Calculated properties

Calculations on LaIr4In6 (I-42m) with r2SCAN meta-GGA yield a La 5d projected DOS at the Fermi level (states/eV per La atom) of 0.52, a La 4f projected DOS at the Fermi level (states/eV per La atom) of 0.11, an Ir 5d projected DOS at the Fermi level (states/eV per Ir atom) of 0.54, an In 5s projected DOS at the Fermi level (states/eV per In atom) of 0.047 and an In 5p projected DOS at the Fermi level (states/eV per In atom) of 0.50.
With r2SCAN meta-GGA, we obtain for NbV2B (Cmcm) a Nb 4d projected DOS at the Fermi level (states/eV per Nb atom) of 0.43, a V 3d projected DOS at the Fermi level (states/eV per V atom) of 1.00 and a B 2p projected DOS at the Fermi level (states/eV per B atom) of 0.11.
Calculations on Mo12PtGe3 (Pmmm) with r2SCAN meta-GGA yield a Mo 4d projected DOS at the Fermi level (states/eV per Mo atom) of 0.51, a Pt 5d projected DOS at the Fermi level (states/eV per Pt atom) of 0.37, a Ge 4s projected DOS at the Fermi level (states/eV per Ge atom) of 0.008 and a Ge 4p projected DOS at the Fermi level (states/eV per Ge atom) of 0.10.
Calculations on Sr2Pd2Sn3 (C2/m) with r2SCAN meta-GGA yield a Sr 4d projected DOS at the Fermi level (states/eV per Sr atom) of 0.53, a Pd 4d projected DOS at the Fermi level (states/eV per Pd atom) of 0.20, a Sn 5s projected DOS at the Fermi level (states/eV per Sn atom) of 0.065 and a Sn 5p projected DOS at the Fermi level (states/eV per Sn atom) of 0.43.